Calculations on Br at the B position (Br_B) in Pt2B (P6_3/mmc, No. 194) (substituted fraction x = 1/8) with r²SCAN yield a DOS near EF (about ±0.4 eV) of 0.392 states/eV per atom.
With PBEsol, we obtain for In at the Sb position (In_Sb) in permingeatite (Cu3SbSe4) (substituted fraction x = 1/4) a DOS near EF (about ±0.4 eV) of 0.427 states/eV per atom.
With LDA, we obtain for Sb substituting for Ta in TaNb2MoS8 (P-6m2) (1 in 4) a DOS near EF (about ±0.4 eV) of 0.509 states/eV per atom and a maximum local spin moment of 0.000 μ_B.
Calculations on neutral Cr on the Pt site (Cr_Pt) (next to 4 Hf and 8 Pt) in HfCrPt6 (P4/mmm, No. 123) (32-atom simulation cell) with r²SCAN yield a DOS near EF (about ±0.4 eV) of 0.763 states/eV per atom, a spin polarization ratio near the Fermi energy of 51.51 %, a total spin magnetic moment of the cell of 16.88 μ_B and a maximum local spin moment of 3.458 μ_B.
Calculations on the neutral Nb vacancy (V_Nb) (site 1 of 3) in Nb5Ir4Zn (P4/mmm, No. 123) (40-atom simulation cell) with BEEF-vdW yield a DOS near EF (about ±0.4 eV) of 0.763 states/eV per atom.
Calculations on CaNi3Si2 (P6/mmm) with HSE06 yield a DOS near EF (about ±0.4 eV) of 0.421 states/eV per atom.
With PBEsol, we obtain for a neutral N interstitial in V2AlN (R-3m) (28-atom cell) a DOS near EF (about ±0.4 eV) of 0.791 states/eV per atom.
With r2SCAN+D3(BJ), we obtain for Ta at the vanadium position (Ta_V) in 1T-vanadium(IV) sulfide (P-3m1, No. 164) (substituted fraction x = 1/9) a DOS near EF (about ±0.4 eV) of 0.481 states/eV per atom, a spin polarization ratio near the Fermi energy of 77.06 %, a total spin magnetic moment of the cell of 8.968 μ_B and a maximum local spin moment of 1.198 μ_B.
Calculations on Sc5GeSe2S3 (C2/m) with SG4 yield a DOS near EF (about ±0.4 eV) of 0.234 states/eV per atom.
With r2SCAN+D3(BJ), we obtain for Si at the Ge position (Si_Ge) in Ru4Zn2GaGe (P4/mmm, No. 123) (substituted fraction x = 1/4) a DOS near EF (about ±0.4 eV) of 0.954 states/eV per atom.
With HSE06, we obtain for Ru at the Fe position (Ru_Fe) (site 1 of 5) in Mn2Fe9Co (P-6m2, No. 187) (doped with 3.7% ruthenium) (remark: not the ground state) a DOS near EF (about ±0.4 eV) of 0.421 states/eV per atom and a spin polarization ratio near the Fermi energy of -44.45 %.
With HSEsol, we obtain for Cd at the Bi position (Cd_Bi) in Cu4Sn3Bi (Pmm2, No. 25) (substituted fraction x = 1/4) a DOS near EF (about ±0.4 eV) of 0.275 states/eV per atom.
Calculations on AgZnGa (I4mm) with HSE06 yield a DOS near EF (about ±0.4 eV) of 0.211 states/eV per atom.
With r²SCAN, we obtain for neutral Cu on the Pd site (Cu_Pd) in V3PdCu (I4mm, No. 107) (25-atom simulation cell) a DOS near EF (about ±0.4 eV) of 0.852 states/eV per atom.
With optB86b-vdW+SOC, we obtain for TiVS4 (I4_1md, No. 109) a DOS near EF (about ±0.4 eV) of 0.623 states/eV per atom.
Calculations on Ce at the Ti position (Ce_Ti) (6-fold site) in epsilon-titanium(II) oxide (doped with 11.1% cerium) with HSE06 (remark: doubtful: the average over energy may be far from the value at the Fermi level itself, and can even change the other way) yield a DOS near EF (about ±0.4 eV) of 0.090 states/eV per atom.
Calculations on Ba at the Ti position (Ba_Ti) in cubic Laves phase TiCo2 (substituted fraction x = 1/8) with r2SCAN+SOC yield a DOS near EF (about ±0.4 eV) of 1.296 states/eV per atom.
Calculations on Zn at the Cu position (Zn_Cu) (site 2 of 4) in Ag3Cu4 (I4mm, No. 107) (doped with 5% zinc) with LDA yield a DOS near EF (about ±0.4 eV) of 0.278 states/eV per atom.
With r2SCAN+SOC, we obtain for Te at the Se position (Te_Se) in Y2Ga2Se (R-3m, No. 166) (substituted fraction x = 1/7) a DOS near EF (about ±0.4 eV) of 0.219 states/eV per atom.
With PBEsol, we obtain for P at the Te position (P_Te) (site 2 of 3) in Sc5Te8 (C2/m, No. 12) (substituted fraction x = 1/16) a DOS near EF (about ±0.4 eV) of 0.364 states/eV per atom.
With PBEsol, we obtain for aluminium (P31m, No. 157) (remark: doubtful) a DOS near EF (about ±0.4 eV) of 0.459 states/eV per atom.
With PBEsol, we obtain for Bi at the Sc position (Bi_Sc) in Sc4ZrN4 (I4/m, No. 87) (substituted fraction x = 1/16) a DOS near EF (about ±0.4 eV) of 0.360 states/eV per atom.
With SOGGA11, we obtain for TiCrCo2 (P4/mmm) a DOS near EF (about ±0.4 eV) of 0.872 states/eV per atom, a spin polarization ratio near the Fermi energy of 43.93 % and a maximum local spin moment of 2.081 μ_B.
With HSE06, we obtain for Hf4Ni3Cu (Pm) a DOS near EF (about ±0.4 eV) of 0.468 states/eV per atom.
With PBEsol, we obtain for a neutral Zn-on-Ir antisite in Ir2AuZn3 (Cmmm) (24-atom cell) a DOS near EF (about ±0.4 eV) of 0.291 states/eV per atom.
Calculations on Mg4Ta3TiN8 (R-3m, No. 166) with r2SCAN+D3(BJ) yield a DOS near EF (about ±0.4 eV) of 0.266 states/eV per atom.
Calculations on W substituting for Mo in Mo2CrMn3 (R-3m) (1 in 8) with r²SCAN (remark: doubtful) yield a DOS near EF (about ±0.4 eV) of 0.905 states/eV per atom, a spin polarization ratio near the Fermi energy of -7.05 %, a total spin magnetic moment of the cell of 20.65 μ_B and a maximum local spin moment of 2.439 μ_B.
With OFR2, we obtain for Cl substituting for N (site 8 of 8) in Ta2W5MoN8 (P1) (1 in 16) (remark: doubtful: the cells may differ in a second way, such as a distortion that only some of them made, so their differences needn't come from the stated change) a DOS near EF (about ±0.4 eV) of 0.371 states/eV per atom.
Calculations on Ru at the Fe position (Ru_Fe) in FeMnAl2 (P4/mmm, No. 123) (substituted fraction x = 1/8) with r²SCAN (remark: doubtful: the cells may be in different spin or electronic states, so their differences needn't come from the stated change) yield a DOS near EF (about ±0.4 eV) of 0.523 states/eV per atom, a spin polarization ratio near the Fermi energy of -42.20 %, a total spin magnetic moment of the cell of 26.38 μ_B and a maximum local spin moment of 3.439 μ_B.
With vdW-DF3-opt2, we obtain for C at the N position (C_N) (site 5 of 6) in Hf3Zr2TaN6 (P3m1, No. 156) (substituted fraction x = 1/24) a DOS near EF (about ±0.4 eV) of 0.279 states/eV per atom.
With HSE06, we obtain for a neutral Pt-on-Co antisite in CoPt4 (I4/mmm) (25-atom cell) a DOS near EF (about ±0.4 eV) of 0.623 states/eV per atom, a spin polarization ratio near the Fermi energy of -23.92 % and a maximum local spin moment of 2.413 μ_B.
With WC, we obtain for TiMoC2 (R-3m, No. 166) a DOS near EF (about ±0.4 eV) of 0.356 states/eV per atom.